First-principles data

With DD-PBE0, we obtain for a single N-for-O substitution in a low-density model of amorphous InGaZnO₄ at 5.53 g/cm³ (remark: a learned potential made the glass; not checked against measurements, and a related check on crystals missed; a single hole may be bound too weakly) a standard deviation over sites of the effective correlation energy U of 0.75 eV.